Computed values

Within r2SCAN, the Ir_Ga defect in rhombohedral ZnInGaO4 (space group No. 160) (remark: the spin is unsure) is found to have an on-site magnetic moment of Ir in the +2 charge state, integrated over the PAW sphere of 2.19 Bohr magnetons, an on-site magnetic moment of Ir in the +1 charge state, integrated over the PAW sphere of 1.88 Bohr magnetons, an on-site magnetic moment of Ir in the 0 charge state, integrated over the PAW sphere of 1.35 Bohr magnetons and an on-site magnetic moment of Ir in the -1 charge state, integrated over the PAW sphere of 0.77 Bohr magnetons.
an isolated Mn⁰–Zn⁰ atom pair (lowest electronic state found, the interaction energy over the bare nuclei's repulsion) was studied in scalar-relativistic r2SCAN (remark: not checked against measurements), where its ratio of the interatomic potential to the unscreened nuclear Coulomb repulsion at 2 Å equals 0.000247, its ratio of the interatomic potential to the unscreened nuclear Coulomb repulsion at 2.2 Å equals 0.000123, its ratio of the interatomic potential to the unscreened nuclear Coulomb repulsion at 2.4 Å equals 5.61e-05, its ratio of the interatomic potential to the unscreened nuclear Coulomb repulsion at 2.6 Å equals 1.85e-06 and its ratio of the interatomic potential to the unscreened nuclear Coulomb repulsion at 2.8 Å equals -2.6e-05.
Within HSE06 on r2SCAN geometries, an O atom (bonded to 3 In at 2.08 to 2.18 Å) in a-In–Ga–Zn–O with cation ratio In:Ga:Zn = 3:1:2 (defect-free, quenched sample 2) (remark: such values missed their lab check; a learned potential made the glass) is found to have a ¹⁷O quadrupolar coupling constant C_Q of 5.33 MHz.
One NO molecule in SiCO glass without hydrogen (carbon content 9 at.%, represented by Si42C10O64) (at one cell's lowest site, centred 3.04 Å from the nearest atom of the undisturbed glass, closest contact N to O 2.99 Å) was studied in r2SCAN+rVV10 (remark: not checked against measurements; the glass is a bond-switching model; the search can miss sites where the gas takes an electron or reacts), where its solution energy (relative to the free gas, negative if bound) equals -0.38 eV and its zero-point energy correction to the solution energy equals 0.03 eV.
Within PBEsol, the Σ9 (111)/(-1-15)[1-10] asymmetric tilt grain boundary in diamond-cubic Ge (remark: not checked against measurements) is found to have a separation work of 1.65 J/m^2.
Within r2SCAN on r2SCAN+rVV10 geometries, a surface Co atom (bonded to 9 Co, and to 2 C of the adsorbate; 0.2 Å above the adsorbate-free surface's top heavy atom) beside reacted EtI (split into C2H5 (on Co) and I (on Co)) on adsorbate-free Co (0001) facet (coverage 1.19 per nm²) (remark: other products may be lower) is found to have a Bader effective charge of cobalt in the ground state of 0.15 e, an atoms-in-molecules (AIM) charge on Co with the core vacancy present and its charge counted of 0.03 e, a ground-state local spin moment of Co of 1.77 Bohr magnetons and an on-site spin magnetic moment μs of Co (XPS final state, with core hole) of 0.46 Bohr magnetons.
Within PBEsol, Nd-doped anatase TiO2 with 2 Nd substituting for Ti and 1 oxygen vacancy per 12 formula units (lowest arrangement found, stress-free, space group P1, the ideal anatase cell's axes a ≤ b) (remark: the same calculation in r2SCAN+rVV10 missed its lab check; the anatase cell is partly reconstructed) is found to have a polar soft-mode frequency ωSM along a of 58 cm⁻¹, a wavenumber of the soft transverse optical phonon polarised along b of 260 cm⁻¹, a soft-mode frequency ωs in the c direction of 271 cm⁻¹, a relative contribution of the soft mode to the lattice dielectric constant along a of 0.08, a proportion of the ionic dielectric response along b arising from the soft phonon of 0.14 and a soft-mode dielectric strength normalised to the sum over all polar phonons (E ∥ c) of 0.15.
Within r2SCAN+rVV10, the reaction [C4H9S]* + Hf(OtBu)4 → OtBu* + [C4H9S]Hf(OtBu)3* (Hf(OtBu)4 = tetrakis(tert-butoxo)hafnium) at a full inhibitor layer of butanethiol (bound by BuSH → C4H9S* + ½ H2; 6.1 per nm²) on bare (111) face of copper (1.48 nm² cell) (remark: not checked against measurements; a product has no bond to the surface, and might desorb; a surface atom is drawn up, over an unknown barrier) is found to have an E(adsorbed products) − E(separated reactants) of 2.54 eV and an overall reaction energy, separated reactants to separated products of 4.81 eV.
Within optB88-vdW//rev-vdW-DF2, the reaction SiFN(CH3)2* → N(CH3)2* + SiF* on Si-terminated tetragonal MoSi2(112) (remark: not checked against measurements; the surface itself rearranges) is found to have a reaction energy E_rxn, non-interacting separate adsorbates of 0.23 eV.
an isolated pair of neutral Mo and Pb atoms (lowest electronic state found, relative to the separate atoms) was studied in scalar-relativistic r2SCAN (remark: not checked against measurements), where its potential energy of interaction with the atoms 0.4 Å apart equals 7852.0 eV, its potential energy of interaction with the atoms 0.45 Å apart equals 5486.4 eV, its potential energy of interaction with the atoms 0.5 Å apart equals 3935.8 eV, its potential energy of interaction with the atoms 0.6 Å apart equals 2177.6 eV, its potential energy of interaction with the atoms 0.7 Å apart equals 1272.1 eV and its potential energy of interaction with the atoms 0.8 Å apart equals 757.0 eV.
the reaction Ir(EtCp)(cod)* → Ir(cod)* + (EtCp)* on Ir(111) precovered with 5.0 O per nm² (1.61 nm² cell, cod: 1,5-cyclooctadiene) was studied in harmonic transition-state theory on RPBE//rev-vdW-DF2 (remark: any barrier to entering the layer is left out; the saddle is mainly another motion than the bond's breaking; may be too fast, as any rise to the separated fragments isn't counted), where its log₁₀ of the reaction probability per gas-surface collision at 300 °C, without blocking by the layer equals -20.7.
I/HfN(100) adlayer system with atomic I on the mixed Hf/N termination (1.03 nm² cell) was studied in r2SCAN+rVV10//rev-vdW-DF2 (remark: not checked against measurements; lies above a mixture of thinner and denser layers in rev-vdW-DF2; the program warned about an electronic state), where its adsorbate formation energy averaged over the layer, 6.8 nm⁻², with the chemical potential set by I2(g) equals -2.41 eV.
An In atom (bonded to 4 O; 3.77 Å from the defect) at interstitial H (charge +1; as a hydroxyl; nearest metals In at 2.5 Å, In at 2.7 Å, In at 2.7 Å, Zn at 2.8 Å and Zn at 3.0 Å) in a-In–Ga–Zn–O with cation ratio In:Ga:Zn = 5:1:6 was studied in HSE06 on r2SCAN geometries (remark: such values missed their lab check, which had only other elements; a learned potential made the glass), where its ¹¹⁵In nuclear quadrupole coupling constant (C_Q) equals 324 MHz.
Within HSE06, polar orthorhombic (Pca2_1) Hf0.5Zr0.5O2, La on 6.25% of cation sites, Ge on 3.12% of cation sites, compensating O vacancies on 1.56% of O sites (stress-free, one quasi-random Zr15Hf14La2GeO63 cell) (remark: not checked against measurements) is found to have a BH of 191 GPa and a Hill-averaged shear modulus of 92 GPa.
An O atom (bonded to 4 In at 2.17 to 2.35 Å) in non-crystalline In-Ga oxide of metal composition In:Ga = 3:1 (defect-free, quenched sample 3) was studied in r2SCAN with semicore states (remark: such values missed their lab check; a learned potential made the glass), where its ¹⁷O quadrupolar coupling constant C_Q equals 2.43 MHz.
the transition structure for gas-phase silyl-group transfer between AlH(CH3)2 and Si2H6 to form Al(SiH3)(CH3)2 and SiH4 (singlet path) was studied in ωB97X-D3(BJ), where its forming Si–H bond length equals 1.68 Å and its Mayer bond index for the forming Si-H bond equals 0.45.
Within PBE0-D3(BJ)//ωB97X-D3(BJ), the gas-phase formation of SiH(CH3)3 and SiH3SiH2Cl from SiCl(CH3)3 and Si2H6 via ligand exchange (remark: not checked against measurements) is found to have an activation enthalpy ΔH‡ at 298 K for the singlet pathway from isolated reactants of 173.5 kJ mol⁻¹.
Within TASK on r2SCAN geometries, In2O3:Cl (Ia-3, 4.17% of O sites, [Cl] = 1.9×10²¹ cm⁻³) (periodic array of neutral dopants, at the undoped r2SCAN lattice, no spin-orbit coupling) (remark: not checked against measurements) is found to have a free-electron count per dopant of 1.
Pd on Si's site in diamond cubic Si (space group Fd-3m) (net spin 0 μB at charge +2 and 1 μB at charge +1) was studied in HISS (remark: such values missed their lab check), where its energy released on relaxing charge state +2 from the equilibrium geometry of charge state +1 to its own equals 0.15 eV, its Huang–Rhys factor for lattice relaxation after the charge-state change +1 → +2, evaluated in charge state +2 equals 9.6, its ħΩ (charge +2, +2/+1 configuration coordinate) equals 16 meV, its energy released on relaxing charge state +1 from the equilibrium geometry of charge state +2 to its own equals 0.16 eV, its Huang–Rhys factor for lattice relaxation after the charge-state change +2 → +1, evaluated in charge state +1 equals 9.7 and its ħΩ (charge +1, +2/+1 configuration coordinate) equals 16 meV.
An O atom (neighbours In at 2.03 Å (which has 4 O), In at 2.15 Å (5 O), In at 2.26 Å (6 O); 2.08 Å from the defect) at an O vacancy holding one H (charge 0; as H on metal; the missing O was bonded to 3 In and 1 Zn; nearest metals Zn at 2.1 Å, In at 2.1 Å, In at 2.2 Å, In at 2.4 Å and In at 3.4 Å) in non-crystalline In-Zn oxide of metal composition In:Zn = 5:1 was studied in r2SCAN (remark: not checked against measurements; a learned potential made the glass; it may ionize in a larger cell; this form is never the stable one in HSE06), where its one-third of the trace of the ¹⁷O hyperfine tensor equals -37.8 MHz, its ¹⁷O hyperfine coupling Axx (smallest-magnitude principal value) equals -24.1 MHz, its principal ¹⁷O HFCC (middle in magnitude) equals -24.3 MHz and its oxygen-17 principal hyperfine parameter A of largest magnitude equals -65.1 MHz.
Within HSE06 on r2SCAN geometries, an O atom (bonded to 3 In and 1 Ga; 3.31 Å from the defect) at an O vacancy holding two H (charge +2; as one H on metal and a hydroxyl; the missing O was bonded to 3 In and 1 Zn; nearest metals Zn at 1.9 Å, In at 2.0 Å, In at 2.3 Å, In at 2.9 Å and Zn at 3.7 Å) in a-In–Ga–Zn–O with cation ratio In:Ga:Zn = 1:1:2 (remark: such values missed their lab check; a learned potential made the glass) is found to have a ¹⁷O quadrupolar coupling constant C_Q of 2.16 MHz.
A surface Si atom (bonded to 3 Co and 3 Si, and to O of the adsorbate; 0.1 Å above the adsorbate-free surface's top heavy atom; one of 2 alike) beside intact adsorbed O2 on bare CoSi2(111), ending in a Si-Co-Si trilayer (coverage 0.91 per nm²) was studied in RPBE ΔSCF on r2SCAN+rVV10 geometries (remark: its lab check passed, but had no case like this; at best metastable, as a reacted form is lower; a bond of the surface opens), where its BE(Si 2p3/2) relative to the Fermi edge with single-line experimental calibration equals 99.44 eV and its Si 2p3/2 relative binding energy (substrate line set to zero) equals -0.06 eV.
Within ωB97M-V//ωB97X-D3(BJ), the gas-phase dissociation InF3(NCMe)⁺ → InF2(NCMe)⁺ + F (NCMe: acetonitrile) (remark: not checked against measurements) is found to have a fragmentation energy at 0 K of 0.58 eV.
Within r2SCAN-D4/SMD//B3LYP-D4, the aqueous cleavage of the Ge-Si bond of GeH-Si at a corner of a ten-atom cage cut from silicon and capped with H, as on a (111) face, with Si elsewhere (a cluster model of SiGe) by HF (3 further explicit waters, etchant at 1 mol/L, direct path with no adduct) (remark: this method missed its lab check; ωB97M-V's barriers for Ge and SiGe are far above those from measured etch rates) is found to have an overall free-energy barrier ΔG‡ (25 °C, largest climb from the reactants or any earlier minimum) of 184.9 kJ mol⁻¹ and a per-bond log10 TST rate (rate in s⁻¹) for 1 M etchant at T = 25 °C of -19.6.